DFT results

Crystal, System, Method, Remark, Result
the reaction CoCl2* → CoCl* + Cl* on Co/Si-terminated CoSi(100) precovered with 20.5 Co per nm², 1.17 nm² cell, harmonic transition-state theory on optB88-vdW//rev-vdW-DF2, the same calculation in rev-vdW-DF2 missed its lab check on clean surfaces' barriers, "log10 of the reverse rate coefficient in s⁻¹ per surface site at 300 °C, for unit coverages of the reacting species 11.1; log10 of the fraction of gas-phase collisions with the surface that lead to reaction at 300 °C 0.0"
"zinc-blende-type GaN alloyed with Sr and Ge at cation fractions of 12.5% and 12.5%, respectively", "fully relaxed, single Ga36Sr6Ge6N48 SQS", LDA, not checked against measurements, cell parameter a 4.570 Å